Computed values

According to vdW-DF3-opt2, the (100) surface of AgCu9 [C2/m] (16.2 Å film) (remark: doubtful: it includes the strain energy of another functional's geometry) has a surface energy σ of 1.85 J/m^2.

Measurements on MgSnO3 (phase not stated) find an optical gap of 3.38 eV (film, direct allowed, spray-deposited from 1:1 Mg:Sn solution, annealed at 500 C, Tauc plot). According to HSE06 hybrid DFT, MgSnO3 [Cmcm, no. 63] has a calculated energy band gap of 3.82 eV.

At the PET-OMAD-S (machine-learned potential) level, Ag2HgGeS4 [I-4, no. 82] shows a volume per atom of 22.5 Å3/atom.

According to r2SCAN meta-GGA, chromium-site rhenium (ReCr) in C15 NbCr2 (1 of 16 replaced) has a lattice parameter along the a axis of 6.941 Å, an average bond length at the dopant site (6 nearest neighbors) of 2.514 Å and a relative change in mean atomic volume of 1.216 %.

At the GGA-PBEsol level, a neutral Se vacancy (3-fold site) in SrCuMnSe3 [Cmcm] (36-atom cell) shows a DOS within ~0.4 eV of EF of 0.317 states/eV per atom, a spin polarisation near the Fermi level of 75.43 %, a net spin magnetisation per cell of 26 μ_B and a maximum local spin moment of 4.053 μ_B.

At the r²SCAN+D3(BJ)-ATM level, the (100) surface plane of Hg3ZnTe4 [I-42m, no. 121] (12.8 Å slab) shows a conduction band minimum below the vacuum level of 4.11 eV.

According to vdW-DF3-opt1, the (11-20) surface plane of La3N2S [P-3m1, no. 164] (5.7 Å slab) has a calculated energy band gap of 0.00 eV.

According to r²SCAN+D3(BJ), the (110) surface of Zr4AuAg [P4/mmm] (6.9 Å film) has an electron work function of 3.76 eV.

According to GGA-PBEsol, Sc3HfZn4 [P4/mmm, no. 123] has a DOS within ~0.4 eV of EF of 0.809 states/eV per atom.

At the GGA-PBEsol level, Mg2IrZn2 [C2/c, no. 15] shows a DOS within ~0.2 eV of EF of 0.375 states/eV per atom.

According to r2SCAN meta-GGA, Zn substituting for Ga (4-fold site) in Y2Ir4NiGa3 [C222] (1 in 9) has an energy of substitution of 0.74 eV.

According to HSE06 hybrid DFT, CsRbK2Na4Se4 [I4mm, no. 107] has a calculated density of 3.146 g/cc, an average nearest-neighbour interatomic distance of 3.109 Å, a lattice parameter along the a axis of 6.867 Å, a c-axis lattice parameter of 15.77 Å, a Rb–neighbour distance averaged over the 9 closest atoms of 3.606 Å and a Cs–neighbour distance averaged over the 9 closest atoms of 3.648 Å.

At the DFT-LDA level, Nb3Se4 [P6_3/m, no. 176] shows a DOS within ~0.4 eV of EF of 0.471 states/eV per atom.

According to DFT-LDA, the (101) surface of ZrV2Ga4 [I4/mmm] (12.0 Å film) (remark: doubtful: it includes the strain energy of another functional's geometry) has a surface energy σ of 1.86 J/m^2.

According to HSE06 hybrid DFT, the (10-10) surface plane of Sc6ZnBi2 [P-62m, no. 189] (6.7 Å slab) has a DOS within ~0.2 eV of EF of 0.543 states/eV per atom.

According to PET-OMAD-S (machine-learned potential), CaLaAuZn [F-43m, no. 216] has a polycrystalline shear modulus in the Voigt-Reuss-Hill approximation of 25.81 GPa, a Hill-averaged Young's modulus of 67.21 GPa, an elastic stiffness constant C11 of 83.78 GPa, an elastic stiffness constant C12 of 42.99 GPa, an elastic stiffness constant C44 of 30.21 GPa and an isotropic Poisson ratio (VRH) of 0.302.

According to HSE06 hybrid DFT, the (11-20) surface plane of Au3Ag2In [P-6m2, no. 187] (4.4 Å slab) has a calculated energy band gap of 0.00 eV.

According to r2SCAN meta-GGA, a neutral magnesium vacancy defect (VMg) in Ca3Mg4Ge4 [C2/m, no. 12] (33-atom cell, chemical potentials of the pure elements) has a formation energy E_f of 1.11 eV.

According to GGA-PBEsol, a neutral hydrogen interstitial (H_i) in SrGa6 [P4/mmm, no. 123] (28-atom simulation cell) has a DOS within ~0.4 eV of EF of 0.313 states/eV per atom.

According to PET-OMAD-S (machine-learned potential), a neutral tin vacancy defect (VSn) (next to 1 Se and 5 Te) in Pb3Sn3SeTe5 [P2/m, no. 10] (24-atom cell, chemical potentials of the pure elements) has a formation energy E_f of 0.88 eV.

According to HSE06 hybrid DFT, the (101) surface of Y2ScIn2 [P4/mbm] (7.6 Å film) (remark: doubtful: it includes the strain energy of another functional's geometry) has a surface energy σ of 1.28 J/m^2.

According to PBE0, MgCd3Hg3Te7 [Cm] has a calculated largest Eg near the Fermi energy of 1.377 eV and a calculated highest occupied to lowest unoccupied eigenvalue gap of 1.377 eV.

According to vdW-DF3-opt2, W4S6TeSe [Pm, no. 6] has a direction-averaged hole mass mh (harmonic mean) of 0.790 m0.

According to HSE06 hybrid DFT, Mg4ZnIn5 [P-1, no. 2] (remark: doubtful) has a DOS within ~0.2 eV of EF of 0.320 states/eV per atom.

According to rVV10, an isolated sheet of GeBiTe3 [P-31m, no. 162] (1 layer thick) has an enthalpy of formation of -0.03 eV/atom.

At the r2SCAN meta-GGA level, cobalt-site aluminum (AlCo) in La3CoBi [R-3m, no. 166] (1 of 7 replaced) shows a lattice parameter along the a axis of 7.620 Å, a c-axis lattice parameter of 9.417 Å, an average bond length at the dopant site (6 nearest neighbors) of 2.908 Å and a relative change in mean atomic volume of 5.161 %.

According to r²SCAN+rVV10, the (110) surface plane of Ti3Fe2Pd [P4/mmm, no. 123] (6.1 Å slab) has a surface energy σ of 2.62 J/m^2.

According to GGA-PBEsol, CaMgSb [I4/mmm, no. 139] has an elastic stiffness constant C33 of 98.19 GPa, an elastic stiffness constant C44 of 24.36 GPa, an isotropic Poisson ratio (VRH) of 0.228, a polycrystalline longitudinal sound velocity of 4.675 km/s, a polycrystalline transverse sound velocity of 2.775 km/s and a Debye characteristic temperature from elastic data of 308.9 K.

According to vdW-DF2, a neutral silver vacancy defect (VAg) in tetragonal Ag2CdI4 [I-42m, no. 121] (35-atom cell, chemical potentials of the pure elements) (remark: doubtful: it includes the strain energy of another functional's geometry) has a formation energy E_f of 0.80 eV.

According to rMS-RPBEl, a neutral native oxygen interstitial (O_i) in Ac2O3 [P-3m1, no. 164] (30-atom simulation cell) has a calculated largest Eg near the Fermi energy of 3.836 eV and a calculated highest occupied to lowest unoccupied eigenvalue gap of 3.836 eV.

At the r²SCAN+rVV10 level, the (11-20) surface plane of ZrTiNi2Ge2 [R3m, no. 160] (4.0 Å slab) shows an IP of 4.09 eV.

At the vdW-DF-cx level, a neutral sulfur vacancy defect (VS) in Y4Se3S [Pm-3m, no. 221] (32-atom cell, chemical potentials of the pure elements) (remark: doubtful: it includes the strain energy of another functional's geometry) shows a formation energy E_f of 4.71 eV.